DFT results

formula, system, theory, remark, Bader charge of the attacked Zn [e], Bader charge of the leaving O [e]
amorphous ZnSnO3 network, "reaction Zn-O + H2O → Zn-OH + H-O of one molecule with one Zn-O bond, at one 2.06 Å bond picked as typical, with the attacked Zn bonded to 4 O, and the leaving O to 3 Zn and 1 Sn at angles of 86°, 109° and 118° to the bond, before the molecule comes", r2SCAN+rVV10, a learned potential made the glass, 1.30, -1.29